Simulation summary

Within r2SCAN meta-GGA, the (10-10) face of Mg3Zn11 (P-6m2) (remark: on the MgZn side of (10−10), C next to Mg, H to Mg and Zn) is found to have a dissociative adsorption barrier of gas-phase CH4 (r2SCAN) of 1.769 eV, an Ea(CH4* dissociation, r2SCAN) of 1.86 eV, an ETS for CH4 dissociation in r2SCAN of 1.77 eV and a r2SCAN energy of CH4 fragments coadsorbed on neighboring sites of 0.86 eV.

The (010) face of SiTe (Cmc2_1) was studied in r2SCAN meta-GGA (remark: on (010), nearest to Te), where its dissociative adsorption barrier of gas-phase CH4 (r2SCAN) equals 3.682 eV and its ETS for CH4 dissociation in r2SCAN equals 3.68 eV.